diamond cubic Si [Fd$\bar{3}$m], monovacancy neighboring a monovacancy, charge +1, spin 1/2, about C2h symmetry, nucleus: Si with 3 Si at 2.36 to 2.44 Å, 3.7 Å from the atom with the most spin, mean of 4 alike | r2SCAN on HSE06 geometries (remark: the ground state is unsure; not the lowest state that a search found) | spin-up minus spin-down electron count in the atom's Voronoi cell: 0.012 electrons